H2O adsorbed on a full inhibitor layer of (dimethylamino)trimethylsilane (bound by SiMe3(NMe2) → SiC5H14N* + ½ H2; 1.8 per nm²) on bare platinum(111) (cell footprint 1.67 nm²) was studied in r²SCAN+rVV10, where its d_min(H_molecule–Pt_surface) equals 2.64 Å and its adsorbate net charge from Bader analysis equals -0.05 e.